GeBiSbTe4 (R-3m): calculated and measured properties

Band gap. Calculations give 0.64 eV with HSE03, 0.89 eV with r2SCANh, 0.39 eV with rVV10, 0.49 eV with r2SCAN+rVV10, 0.25 eV with LDA, 0.47 eV with PBEsol and 0.59 eV with r2SCAN. Experiment gives 0.2 eV (trigonal).